Calculated properties

crystal, space group, case, method, enthalpy relative to hcp [meV per atom]
nickel (Ni), #229, under an applied pressure of 4.5 GPa, SevenNet-0 (machine-learned potential), 71.19